[r²SCAN] LaVO3 in R-3c, no. 167, neutral La on the vanadium site, 30-atom supercell (remark: not the ground state): density of states within about 0.4 eV of the Fermi energy = 0.369 states/eV per atom, spin polarization ratio near the Fermi energy = 99.99 %, total spin magnetic moment of the cell = 10 μ_B, maximum atom-resolved spin moment = 1.615 μ_B
[PBEsol] TiMnFeAl (110) surface in F-43m, no. 216, 8.2 Å thick film (remark: doubtful): density of states within about 0.2 eV of the Fermi energy = 0.885 states/eV per atom, spin polarization ratio near the Fermi energy = -47.19 %, maximum atom-resolved spin moment = 2.809 μ_B